Computed values

formula  system  method  remark  RA_↑ [fΩ m²]  RA_↓ [fΩ m²]
Mo solute at the Σ9 (221)[1-10] STGB in fcc Cu  occupying Cu lattice sites, 1.3 solutes per nm²  LDA + Landauer transport  the same calculation in r2SCAN missed its lab check on pure metals' clean boundaries; what a magnetic solute adds depends strongly on the functional; the functionals differ on the solute's moment; may not be converged; its magnetic state is unsure  1.11  1.11
Co substituting for Ni at the Σ3 (112)[1-10] symmetric tilt grain boundary in CsCl-type NiAl  boundary loaded with 4.98 solute atoms per nm²  LDA + Landauer transport  the same calculation in r2SCAN missed its lab check on pure metals' clean boundaries; the solute hardly binds there; the solute's site lies off the boundary plane; what a magnetic solute adds depends strongly on the functional; the functionals differ on the solute's moment; may not be converged; its magnetic state is unsure  0.909  0.909
Mn at the Σ5 (310)[001] symmetric tilt grain boundary in fcc Rh  substituting for Rh, 4.38 solute atoms per nm²  r²SCAN + Landauer transport  this method missed its lab check on pure metals' clean boundaries; the solute changed the boundary's structure; what a magnetic solute adds depends strongly on the functional; may not be converged  1.20  1.05
substitutional Mn on Cu sites at the θ-CuAl2 (101)[010] symmetric tilt boundary  boundary loaded with 1.08 solute atoms per nm²  PBEsol + Landauer transport  the same calculation in r2SCAN missed its lab check on pure metals' clean boundaries; a lower structure of the clean boundary exists; the solute hardly binds there; the solute's site lies off the boundary plane; what a magnetic solute adds depends strongly on the functional; the functionals differ on the solute's moment; may not be converged  1.38  1.65